Computed values

PET-OMat-S (machine-learned potential) run on MoWIr4Al2 (P4/mmm) finished: stiffness matrix element C44 = 179.7 GPa, Poisson's ratio νH in the Hill approximation = 0.256, polycrystalline longitudinal elastic wave velocity vl = 5.454 km s⁻¹, aggregate shear-wave velocity VS = 3.123 km s⁻¹, θD from elastic constants = 424.6 K
PET-MAD-S 1.6+D3(BJ) (machine-learned potential) run on CS2 (P42/mnm), at 1.5 GPa finished: isotropic shear modulus μ (Hill approximation) = 6.13 GPa, E_VRH = 16.13 GPa, stiffness matrix element C11 = 17.26 GPa, stiffness matrix element C12 = 11.92 GPa, stiffness matrix element C13 = 13.25 GPa, stiffness matrix element C33 = 22.10 GPa
SG4 run on monoclinic Cu4NaRbCl4I2 (Pm) (remark: doubtful) finished: directional harmonic mean hole mass ⟨1/mh*⟩⁻¹ = 2.370 m0
DFT (r2SCAN) run on hexagonal WTeO6 (P6/mmm) finished: lattice parameter along the a axis = 7.317 Å, lattice parameter c = 7.566 Å, D_calc = 5.787 g/cm^3, mean nearest-neighbour distance = 1.895 Å, shortest bond length from O to its first coordination sphere = 1.884 Å, longest O–X distance (X = first-shell neighbor) = 1.920 Å
DFT-PBEsol run on Au5BiO5 (C2/m) finished: mean density of states in a window of roughly ±0.4 eV centred on EF = 0.407 states/eV per atom
hybrid DFT (HSE06) run on hexagonal ScYCO (P6_3mc) finished: onset of the high-absorption region (α ≥ 10/μm) = 2.396 eV, R(589 nm) = 27.43 %, n(589 nm) = 3.199, 589 nm extinction coefficient = 0.036, n(193 nm) = 2.191, 193 nm extinction coefficient = 1.190
hybrid DFT (HSE06) run on rhombohedral Lu2CS (R-3m), fixed Y2CS cell finished: calculated bandgap = 0.67 eV
GAM run on monoclinic Ge4Si5C3 (Pm) finished: mean atomic volume = 16.4 Å^3/atom
DFT (r2SCAN) run on orthorhombic strontium calcium niobium oxide SrCaNb2O6 (Pmn2_1), +2.25% [010] uniaxial strain, lateral dimensions fixed finished: mean density of states in a window of roughly ±0.4 eV centred on EF = 0.307 states/eV per atom, elastic strain energy = 4.712 meV/atom, longitudinal stress in uniaxial tension (+) or compression (−) = 5.727 GPa
AM05 run on corundum-type V2O3 (R-3c) finished: total magnetic moment per atom = 0.49 μ_B/atom
r2SCAN+SOC run on rhombohedral La-Sn compound La4Sn3 (R-3) finished: mean atomic volume = 34.1 Å^3/atom
DFT (LDA) run on monoclinic tantalum titanium vanadium carbide Ta2TiVC3 (Cm) (remark: doubtful: it includes the strain energy of another functional's geometry) finished: heat of formation = -0.74 eV per atom
DFT (r2SCAN) run on 15R-ZnS, under biaxial strain of +4.5% in the (0001) plane finished: lattice strain Δd/d0 of the (0001) planes = -2.591 %
DFT (r2SCAN) run on rhombohedral Li2SiWO6 (R-3), R-3 configuration, 100% heteroatomic pairs finished: directional harmonic mean hole mass ⟨1/mh*⟩⁻¹ = 2.627 m0, total energy with respect to the R3-ordered phase = 4.687 meV/atom
HSE06+D3(BJ) run on trigonal ZrPt3TeSe7 (P3m1), +1.5% uniaxial strain parallel to [11-20] finished: calculated bandgap = 0.00 eV
rSCAN run on antifluorite Mg2Ge (Fm-3m) (remark: doubtful: it includes the strain energy of another functional's geometry) finished: heat of formation = -0.35 eV per atom [observed: formation enthalpy -27.53 kcal/mol, or -0.3979 eV/atom (298 K)]
RPA@r2SCAN run on tetragonal Mg-Ta-Pt-Au compound MgTaPtAu (P4mm) finished: heat of formation = -0.48 eV per atom
EAM (force field) run on monoclinic Ni-Al compound Ni3Al5 (C2/m) finished: bulk modulus = 137 GPa
r2SCAN50 run on Al2SSeTe (P1), P1 order with 52% unlike pairs finished: onset of the high-absorption region (α ≥ 10/μm) = 6.141 eV, R(589 nm) = 13.33 %, n(589 nm) = 2.150, 589 nm extinction coefficient = 0.000, n(193 nm) = 3.217, 193 nm extinction coefficient = 0.341
r2SCAN50 run on orthorhombic InSeCl (Pmmn) finished: calculated bandgap = 4.11 eV
DFT (r2SCAN) run on tetragonal neptunium iridium silicide NpIr2Si2 (P4/nmm), +2.25% uniaxial strain parallel to [001] (remark: not the ground state) finished: total magnetic moment per atom = 0.73 μ_B/atom
PET-OMAD-S+D3(BJ) (machine-learned potential) run on monoclinic TiS2Br2 (C2/m) finished: isotropic shear modulus μ (Hill approximation) = 18.25 GPa, E_VRH = 45.63 GPa, Poisson's ratio νH in the Hill approximation = 0.250
optB88-vdW run on C3H12AlN (R3m), at 3 GPa (remark: doubtful) finished: electron band mass = 1.86 m0
PET-OMat-S (machine-learned potential) run on TiWAs2 (Pmc21) finished: bulk modulus = 142 GPa